formula, system, functional, remark, result
gas-phase reaction WCl2(OH)4 → WCl2(OH)3 + OH, -, CCSD(T)//PBE0-D3(BJ), not checked against measurements, enthalpy of bond dissociation at 298 K 308.7 kJ/mol
the gas-phase reaction SbH2(OEt) → SbH2 + OEt, -, ωB97M(2)//PBE0-D3(BJ), not checked against measurements, enthalpy of bond dissociation at 298 K 276.1 kJ/mol
gas-phase reaction PbH → Pb + H, -, PBE0-D3(BJ), spin-orbit coupling is treated only roughly, enthalpy of bond dissociation at 298 K 173.6 kJ/mol; entropy of reaction at 298 K and 1 bar 69 J/(mol K)
gas-phase reaction Ti(NMe2) → Ti + NMe2, -, ωB97M-V//PBE0-D3(BJ), not checked against measurements; a ground state's spin is unsure, "enthalpy of bond dissociation at 298 K 263.2 kJ/mol; ΔrG (298 K, 1 bar) 223 kJ/mol; ΔrG (500 K, 1 bar) 196 kJ/mol; ΔrG (700 K, 1 bar) 169 kJ/mol"
gas-phase reaction Ta(NH2)5 → Ta(NH2)4 + NH2, -, PBE0-D3(BJ), not checked against measurements, enthalpy of bond dissociation at 298 K 335.8 kJ/mol; entropy of reaction at 298 K and 1 bar 163 J/(mol K)
the gas-phase reaction Os(PF3)5 → Os(PF3)4 + PF3, -, r2SCAN-D4//PBE0-D3(BJ), this method missed its lab check, enthalpy of bond dissociation at 298 K 215.2 kJ/mol
gas-phase reaction Cu(nacnac)(N2) → Cu(nacnac) + N2, "nacnac: N,N'-dimethyl-2,4-pentanediiminato", ωB97M-V//PBE0-D3(BJ), this method missed its lab check, "enthalpy of bond dissociation at 298 K 41.8 kJ/mol; ΔrG (298 K, 1 bar) 1 kJ/mol; ΔrG (500 K, 1 bar) -29 kJ/mol; ΔrG (700 K, 1 bar) -58 kJ/mol"
gas-phase reaction Fe(dmamp)2 → Fe(dmamp) + dmamp, dmamp: 1-dimethylamino-2-methyl-2-propoxo, r2SCAN-D4//PBE0-D3(BJ), not checked against measurements; the functionals disagree widely; a ground state's spin is unsure, enthalpy of bond dissociation at 298 K 427.5 kJ/mol
gas-phase reaction SnH3(NHMe) → SnH3 + NHMe, -, ωB97M-V//PBE0-D3(BJ), not checked against measurements, "enthalpy of bond dissociation at 298 K 273.8 kJ/mol; ΔrG (298 K, 1 bar) 227 kJ/mol; ΔrG (500 K, 1 bar) 195 kJ/mol; ΔrG (700 K, 1 bar) 164 kJ/mol"
gas-phase reaction Al(OMe)3 → Al(OMe)2 + OMe, -, CCSD(T)//PBE0-D3(BJ), not checked against measurements, enthalpy of bond dissociation at 298 K 481.7 kJ/mol
the gas-phase reaction HfF4(OMe2) → HfF4 + Me2O, -, PBE0-D3(BJ), not checked against measurements, enthalpy of bond dissociation at 298 K 77.5 kJ/mol; entropy of reaction at 298 K and 1 bar 141 J/(mol K)
gas-phase reaction Hf(OMe)3(OiPr) → Hf(OMe)2(OiPr) + OMe, -, PBE0-D3(BJ), not checked against measurements, enthalpy of bond dissociation at 298 K 462.8 kJ/mol; entropy of reaction at 298 K and 1 bar 186 J/(mol K)
gas-phase reaction ZrH(OMe)3 → Zr(OMe)3 + H, -, ωB97M-V//PBE0-D3(BJ), not checked against measurements, "enthalpy of bond dissociation at 298 K 314.8 kJ/mol; ΔrG (298 K, 1 bar) 277 kJ/mol; ΔrG (500 K, 1 bar) 251 kJ/mol; ΔrG (700 K, 1 bar) 224 kJ/mol"
the gas-phase reaction Co(guan)2 → Co(guan) + guan, "guan: N,N'-diisopropyl-2-dimethylamidoguanidinato", ωB97M(2)//PBE0-D3(BJ), not checked against measurements; a ground state's spin is unsure, enthalpy of bond dissociation at 298 K 401.7 kJ/mol
the gas-phase reaction ScCp2I → ScCp2 + I, -, PBE0-D3(BJ), not checked against measurements, enthalpy of bond dissociation at 298 K 347.0 kJ/mol; entropy of reaction at 298 K and 1 bar 138 J/(mol K)
gas-phase reaction YCp2(NH2) → YCp2 + NH2, -, ωB97M(2)//PBE0-D3(BJ), not checked against measurements, enthalpy of bond dissociation at 298 K 417.9 kJ/mol
gas-phase reaction WO(NH2)4 → WO(NH2)3 + NH2, -, ωB97M(2)//PBE0-D3(BJ), not checked against measurements, enthalpy of bond dissociation at 298 K 298.0 kJ/mol
the gas-phase reaction InH2Et → InH2 + Et, -, PBE0-D3(BJ), not checked against measurements, enthalpy of bond dissociation at 298 K 235.2 kJ/mol; entropy of reaction at 298 K and 1 bar 165 J/(mol K)
gas-phase reaction Te(OEt)2 → Te(OEt) + OEt, -, CCSD(T)//PBE0-D3(BJ), not checked against measurements, enthalpy of bond dissociation at 298 K 243.4 kJ/mol
gas-phase reaction Ir(iPr-amd)(CO)2 → Ir(iPr-amd)(CO) + CO, "iPr-amd: N,N'-diisopropylacetamidinato", PBE0-D3(BJ), not checked against measurements, enthalpy of bond dissociation at 298 K 296.0 kJ/mol; entropy of reaction at 298 K and 1 bar 156 J/(mol K)
the gas-phase reaction Y(dmp)3 → Y(dmp)2 + dmp, dmp: 3-dimethylaminopropyl, ωB97M-V//PBE0-D3(BJ), not checked against measurements; the functionals disagree widely, "enthalpy of bond dissociation at 298 K 360.7 kJ/mol; ΔrG (298 K, 1 bar) 291 kJ/mol; ΔrG (500 K, 1 bar) 243 kJ/mol; ΔrG (700 K, 1 bar) 196 kJ/mol"
the gas-phase reaction Ga(dmae) → Ga + dmae, dmae: 2-dimethylaminoethoxo, ωB97M(2)//PBE0-D3(BJ), not checked against measurements, enthalpy of bond dissociation at 298 K 438.0 kJ/mol
gas-phase reaction W(SiMe3)F5 → WF5 + SiMe3, -, CCSD(T)//PBE0-D3(BJ), not checked against measurements, enthalpy of bond dissociation at 298 K 192.6 kJ/mol
the gas-phase reaction Zr(MeCp)(NMe2)3 → Zr(MeCp)(NMe2)2 + NMe2, -, r2SCAN-D4//PBE0-D3(BJ), not checked against measurements, enthalpy of bond dissociation at 298 K 324.1 kJ/mol